| formula | functional | minimum adsorbate–surface C–Rh distance [Å] | length of the longest C-C bond within the adsorbed species [Å] |
|---|---|---|---|
| cyclo[CCCH<sub>2</sub>CHCHCCHCH]* on Rh(111) | rev-vdW-DF2 | 1.98 | 1.54 |